DFT results

With DFT (r2SCAN), we obtain for Sc2Nb4C3N3 [P-3m1] a shear modulus of 190 GPa and a Young's modulus of 464 GPa. With DFT (r2SCAN), we obtain for B2CN [Pmma] a shear modulus of 333 GPa and a Young's modulus of 754 GPa. Calculations on MoF3 [R-3c] with r2SCAN+U yield a shear modulus of 20 GPa and a Young's modulus of 48 GPa. Calculations on Au2In3 [P6_3/mmc] with DFT (r2SCAN) yield a shear modulus of 20 GPa and a Young's modulus of 56 GPa. With DFT (r2SCAN), we obtain for beta-Nb2C a shear modulus of 126 GPa and a Young's modulus of 323 GPa. With r2SCAN+D4, we obtain for La2HPO2 [Cm] a shear modulus of 46 GPa and a Young's modulus of 120 GPa. Calculations on SiNOF5 [P1] with r2SCAN+rVV10 yield a shear modulus of 9 GPa and a Young's modulus of 23 GPa. With DFT (r2SCAN), we obtain for Cu13Al3 [Amm2] a shear modulus of 47 GPa and a Young's modulus of 127 GPa. With DFT (r2SCAN), we obtain for Cu2Pt4SiB2S10 [Pmna] a shear modulus of 40 GPa and a Young's modulus of 106 GPa. Calculations on Tl5SrTiTaSe8 [P2] with r2SCAN+rVV10 yield a shear modulus of 7 GPa and a Young's modulus of 20 GPa. With r2SCAN+rVV10, we obtain for GeSiTe3 [P-31m] a shear modulus of 13 GPa and a Young's modulus of 35 GPa. With r2SCAN+rVV10, we obtain for NaAg3Ti2Se6 [P31m] a shear modulus of 14 GPa and a Young's modulus of 40 GPa. With DFT (r2SCAN), we obtain for GeNbSe [P4/nmm] a shear modulus of 32 GPa and a Young's modulus of 79 GPa. Calculations on Ag4Au2Bi [Cmcm] with DFT (r2SCAN) yield a shear modulus of 22 GPa and a Young's modulus of 60 GPa. With r2SCAN+rVV10, we obtain for ScHf2Ti3CuTe2 [Amm2] a shear modulus of 65 GPa and a Young's modulus of 165 GPa. With DFT (r2SCAN), we obtain for Mg2ZrAlB8 [P2/m] a shear modulus of 130 GPa and a Young's modulus of 312 GPa. Calculations on BeAl2SiN4 [I-4] with DFT (r2SCAN) yield a shear modulus of 152 GPa and a Young's modulus of 372 GPa. Calculations on Li3NiIr5Zn [P1] with DFT (r2SCAN) yield a shear modulus of 77 GPa and a Young's modulus of 203 GPa. Calculations on Li4NiGa2 [R-3m] with DFT (r2SCAN) yield a shear modulus of 32 GPa and a Young's modulus of 78 GPa. Calculations on Ti2CoRu2IrAl2 [R3m] with DFT (r2SCAN) yield a shear modulus of 141 GPa and a Young's modulus of 352 GPa. Calculations on Cs2Al2OSe3 [P-1] with DFT (r2SCAN) yield a shear modulus of 6 GPa and a Young's modulus of 16 GPa. Calculations on Zr2C [P4_2/mnm] with DFT (PBEsol) yield a shear modulus of 83 GPa and a Young's modulus of 214 GPa. With DFT (r2SCAN), we obtain for CeTiN2 [C2/m] a shear modulus of 124 GPa and a Young's modulus of 308 GPa. Calculations on BeSiS3 [C222_1] with DFT (r2SCAN) yield a shear modulus of 42 GPa and a Young's modulus of 102 GPa. With DFT (r2SCAN), we obtain for Ga2SiS [I-42d] a shear modulus of 41 GPa and a Young's modulus of 102 GPa. With DFT (r2SCAN), we obtain for Co4Be16Al3 [P-43m] a shear modulus of 151 GPa and a Young's modulus of 334 GPa. Calculations on MgZr5Sb2 [P-4m2] with r2SCAN+rVV10 yield a shear modulus of 47 GPa and a Young's modulus of 121 GPa. With r2SCAN+rVV10, we obtain for Tl4In8SnSi2Te19 [C2] a shear modulus of 10 GPa and a Young's modulus of 26 GPa. Calculations on NaNiVO4 [R-3] with DFT (r2SCAN) yield a shear modulus of 34 GPa and a Young's modulus of 89 GPa. Calculations on ThNi2Si2 [I4/mmm] with DFT (PBEsol) yield a shear modulus of 80 GPa and a Young's modulus of 207 GPa. Calculations on TaWOsB [Cmc2_1] with DFT (PBEsol) yield a shear modulus of 166 GPa and a Young's modulus of 426 GPa. With DFT (r2SCAN), we obtain for TiAl4 [I4/m] a shear modulus of 49 GPa and a Young's modulus of 126 GPa.